First-principles data

crystal & symmetry & case & method & remark & result \\
\hline
amorphous SiO$_2$ surface bearing 4.1 OH groups per nm² & - & Mo(CO)6 adsorbed on a full inhibitor layer of methanesulfonic acid (bound by MeSO3H + OH* → CH3SO3* + H2O; 3.4 per nm²), less one molecule per cell,, 1.45 nm² of surface per supercell & transition-state theory on r2SCAN+rVV10 & not checked against measurements; one patch of a glass that a learned potential made; the slab has a lower form; with estimated vibrations & Arrhenius activation energy of molecular desorption (250 °C) 0.77 eV; log10 of the prefactor of molecular desorption in s⁻¹ (250 °C) 16.4; log10 of the rate constant of molecular desorption in s⁻¹ (150 °C) 7.2; log10 of the rate constant of molecular desorption in s⁻¹ (250 °C) 9.0; log10 of the rate constant of molecular desorption in s⁻¹ (350 °C) 10.2 \\
wurtzite AlN with Ga on 16.7% of the cation sites and Gd on 16.7% of the cation sites & - & stress-free, one quasi-random Al32Ga8Gd8N48 cell & r2SCAN+rVV10 & - & static permittivity perpendicular to c (at fixed strain) 9.78; static permittivity along c (at fixed strain) 11.58 \\
gas-phase dissociation Si(NEt2)(OMe)2⁻ → Si(OMe)2 + NEt2⁻ & - & - & ωB97M-V//ωB97X-D3(BJ) & not checked against measurements & dissociation energy at 0 K 2.50 eV \\
O at an interstitial site in amorphous InGaZnO$_4$ formed by cooling at 3 K/ps & - & E$_F$ at the CBM, referenced to ½O$_2$ & DD-PBE0 & a learned potential made the glass; not checked against measurements, and a related check on crystals missed & standard deviation over sites of the formation energy (charge 0) 0.21 eV; standard deviation over sites of the formation energy (charge -2) 0.29 eV \\
2×1-reconstructed Si(100) slab with both atoms of every dimer singly Cl-terminated & - & Hf atom (in HfI3; bonded to 3 I, and to Cl of the surface) of reacted HfI4 (split into ClHfI3 (with Cl from the slab, with no bond to the surface) and I (on Si)), adsorbed at an areal density of 0.85/nm² & HSE06 ΔSCF on r2SCAN+rVV10 geometries & its lab check passed, but had no case like this; its calibration, in a metal, may not carry over; other products may be lower; less sure for a transition metal in a compound & core-level Hf 4f7/2 binding energy (from the vacuum level of the adsorbate-free surface, calibrated to one measured line) 22.60 eV \\
formation of the Sb(OH)⁺/OH⁻ ion pair in electron collisions with free Sb(OH)$_2$ molecules & - & - & r2SCAN-D4//ωB97X-D3(BJ) & not checked against measurements & thermochemical threshold energy at 0 K 9.79 eV \\
first intermediate in the aqueous oxidation of the Ge-Si bond of Ge(OSiH3)2(SiH3)-SiH3 (a cluster model of SiGe under its native oxide) by HO2⁻ & - & 3 further explicit waters, etchant at 1 mol/L, multistep oxidation; at this point: with the bond whole & B3LYP-D4/C-PCM & - & Ge-Si distance (bond to the leaving group) 2.799 Å \\
gas-phase dissociation CuCl(NMe3) → Cu(NMe3) + Cl & - & - & ωB97M-V//ωB97X-D3(BJ) & not checked against measurements & bond dissociation energy at 0 K 5.03 eV \\
non-crystalline In-Zn oxide of metal composition In:Zn = 5:1 & - & In atom (bonded to 4 O and 1 H; to 4 O without the defect; 1.92 Å from the defect) at interstitial H (charge -1; as H on metal; nearest metals In at 1.9 Å, In at 1.9 Å, Zn at 2.8 Å, Zn at 2.9 Å and In at 3.1 Å) & HSE06 on r2SCAN geometries & such values missed their lab check, which had only other elements; a learned potential made the glass; usually not the lowest form at this charge; includes a lasting rearrangement of the glass & quadrupole coupling C_Q of ¹¹⁵In 257 MHz \\
single Bi atom on freestanding GaSe monolayer with one Se vacancy in the top Se layer & - & - & r2SCAN+rVV10 & not checked against measurements; may not be converged & barrier to pass through the sheet from where it lands (from above) 3.93 eV; barrier to pass through the sheet from where it lands (from below) 1.30 eV \\
gaseous CFI2 & - & name: fluorodiiodomethyl radical & PBE0-D3(BJ)//ωB97X-D3(BJ) & - & adiabatic ionization energy 7.71 eV \\
two-atom system of uncharged As and Ir in free space & - & vs. E$_{cm}$, classical scattering on the repulsive part of V(r), lowest state found & scalar-relativistic PBE0 & not checked against measurements & momentum-transfer cross section (at 100 eV) 4.66 Å²; momentum-transfer cross section (at 300 eV) 3.08 Å²; momentum-transfer cross section (at 1000 eV) 1.74 Å²; momentum-transfer cross section (at 3000 eV) 0.975 Å² \\
Al–N(CH$_3$)$_3$ bond cleavage in Al(N(CH$_3$)$_3$)* to give Al* + N(CH$_3$)$_3$* on the Al-terminated (110) surface of Al$_3$Ta & - & - & RPBE//rev-vdW-DF2 & this method puts whole depositions too far uphill & reaction energy (each species adsorbed separately) -0.23 eV \\
Si0.5Ge0.5(100), with OH on each dimer's Si and H on its Ge, on alternate sides of the row & - & band of the Ge-H stretch of GeH bonded to three Si (one mode per cell), computational cell 1.2 nm² in area & rev-vdW-DF2 & one random arrangement of the alloy & mean length of the stretching bonds 1.558 Å \\
HfO2 & Pca21 & interstitial H next to interstitial H, charge 0, C1 symmetry & HSE06 at r2SCAN's lattice & - & bond length H-H (at the defect) 0.744 Å \\
SrF$_2$(111) surface & - & reaction Sr(OCH3)* + F* → Sr vacancy + SrF(OCH3)(g) at a top Sr atom (originally bonded to 7 F), periodic surface cell, 1.29 nm² in area & rev-vdW-DF2//r2SCAN+rVV10 & not checked against measurements & desorption energy of the etch product 6.07 eV \\